Computed values

| formula | system | functional | remark | result |
|---|---|---|---|---|
| slab of Ge(111) whose top-layer atoms are each capped with one H | etch step (*Ge)GeH2Cl + HF(g) → *GeH + GeH2ClF(g) (HF breaking the last Ge-Ge back bond), 1.25 nm² cell | HSE06-D3(BJ)//r2SCAN+rVV10 | its k-points omit Γ, so the gap may be too wide | theoretical Eg of the thin slab before reaction, surface states included 1.82 eV; slab HOMO energy vs. vacuum before the reaction step -5.11 eV; vacuum-aligned LUMO level of the starting slab -3.29 eV; theoretical electronic band gap of the thin slab in the transition structure, with surface states included 1.82 eV; theoretical Eg (thin slab with surface states, after the step, any gaseous product desorbed) 1.82 eV; highest occupied energy level of the slab relative to vacuum after the reaction step and removal of any gaseous product -4.86 eV |
| α-cristobalite SiO2(101) surface with 4.9 single silanol groups/nm² | reaction Al-O-H* + SiMe3(NMe2) → Al-O-SiMe3* + HNMe2 (next cycle's ligand exchange; following O-H* + AlMe3 → O-AlMe2* + CH4 and then O-AlMe2* + H2O → O-AlMe(OH)* + CH4 and then O-AlMe(OH)* + H2O → O-Al(OH)2* + CH4; the grafted Al is bonded to one O and one OH of the surface), 1.63 nm² cell | HSE06-D3(BJ)//r2SCAN+rVV10 | the starting surface has a lower form | theoretical thin-slab Eg including surface states prior to reaction 7.22 eV; slab HOMO energy vs. vacuum before reaction -8.48 eV; E_LUMO − E_vac of the slab before reaction -1.26 eV; theoretical post-reaction bandgap of the thin slab with surface states included and any volatile product desorbed 6.26 eV; highest occupied level of the slab relative to the vacuum level after the reaction and removal of any gaseous product -7.70 eV; E_LUMO of the reacted slab vs. vacuum (any gas-phase product removed) -1.44 eV |
| β-Si3N4 (0001) slab, Si-H coverage 6.0 nm⁻² and NH coverage 6.0 nm⁻² | etch step (*N)2(*NH)SiH + HF(g) + HF(g) → (*N)2(*NH)SiF + HF(g) + H2(g) (HF replacing H, with a second HF as the proton's relay), 1.50 nm² cell | HSE06-D3(BJ)//r2SCAN+rVV10 | - | theoretical Eg of the thin slab before reaction, surface states included 4.91 eV; slab HOMO energy vs. vacuum before the reaction step -5.74 eV; vacuum-aligned LUMO level of the starting slab -0.83 eV; theoretical electronic band gap of the thin slab in the transition structure, with surface states included 4.98 eV; theoretical Eg (thin slab with surface states, after the step, any gaseous product desorbed) 4.94 eV; highest occupied energy level of the slab relative to vacuum after the reaction step and removal of any gaseous product -5.87 eV |
| Si(100)-(2×1), with one Cl on each dimer atom | etch step ClF3(g) → ClF (near the surface, with no covalent bond to it) + F (held as an anion, near the surface but with no covalent bond to it) + F (on the site's own Si), with the surface's Si-Si parted (the first reaction of ClF3 near the Si-Si dimer bond of (*Si)2(*SiCl)SiCl), 1.18 nm² cell | HSE06-D3(BJ)//r2SCAN+rVV10 | its k-points omit Γ, so the gap may be too wide; the path was followed in a higher electronic state | theoretical energy gap Eg of the thin slab with its surface states after reaction, before product desorption 1.01 eV |
| Si0.5Ge0.5(100)-(2×1), with one H on each dimer atom | etch step (*Ge)(*Si)Ge(OH)2 + H2O(g) → (*Si)Ge(OH)3 + *GeH (H2O breaking the Ge-Ge back bond; once the site has reacted with 1 H2O), at the Ge that starts bonded to O at 1.79, O at 1.80, Si at 2.40 and Ge at 2.44 Å, whose 2.44 Å bond breaks, 1.22 nm² cell | HSE06-D3(BJ)//r2SCAN+rVV10 | its k-points omit Γ, so the gap may be too wide; one random arrangement of the alloy | theoretical Eg of the thin slab before reaction, surface states included 2.09 eV; slab HOMO energy vs. vacuum before the reaction step -5.30 eV; vacuum-aligned LUMO level of the starting slab -3.21 eV; theoretical electronic band gap of the thin slab in the transition structure, with surface states included 1.94 eV; theoretical energy gap Eg of the thin slab with its surface states after reaction, before product desorption 2.21 eV |
| bare α-Al2O3(0001) | reaction SiCl4 → SiCl3* + Cl* (dissociative adsorption), 1.37 nm² cell | HSE06-D3(BJ)//r2SCAN+rVV10 | - | theoretical thin-slab Eg including surface states prior to reaction 6.16 eV; slab HOMO energy vs. vacuum before reaction -7.44 eV; E_LUMO − E_vac of the slab before reaction -1.28 eV; theoretical thin-slab band gap with surface states for the activated complex 4.10 eV; theoretical band gap Eg of the thin slab with its surface states in the product-adsorbed configuration 5.81 eV |
| (2×1)-reconstructed diamond(100), dimer atoms each terminated by one H | etch step (*C)2(*CH)CH + HF(g) + HF(g) → (*C)2(*CH)CF + HF(g) + H2(g) (HF replacing H, with a second HF as the proton's relay), 1.01 nm² cell | HSE06-D3(BJ)//r2SCAN+rVV10 | its k-points omit Γ, so the gap may be too wide; the saddle may be that of another motion | theoretical electronic band gap of the thin slab in the transition structure, with surface states included 2.64 eV |
| a-Si2N2O (1.7 NH2 nm⁻², 3.4 OH nm⁻², 3.4 NH nm⁻²) | etch step (*O)Si(OH)3 + H2O(g) → *OH + Si(OH)4(g) (H2O breaking the last Si-O back bond, with a neighbouring group of the surface as the proton's relay; once the site has reacted with 2 H2O), at the Si that starts bonded to O at 1.62, O at 1.62, O at 1.63 and O at 1.63 Å, whose 1.62 Å bond breaks, 1.18 nm² cell | HSE06-D3(BJ)//r2SCAN+rVV10 | its edge-sharing tetrahedra may be unusually reactive; one patch of a glass that a learned potential made; one site of one small amorphous model; the surface is metastable, as it has a lower form | theoretical Eg (thin slab with surface states, after the step, any gaseous product desorbed) 5.22 eV; highest occupied energy level of the slab relative to vacuum after the reaction step and removal of any gaseous product -6.57 eV; E_LUMO − E_vac of the slab (after the step, any gaseous product desorbed) -1.35 eV |